r²SCAN+rVV10 predicts that the (1 1 2) surface of SrAuIn (space group No. 62) has an electron work function of 3.40 eV. HSE06 gives Y2CI2 (space group No. 166) a calculated smallest direct band-gap energy Eg,dir of 1.56 eV.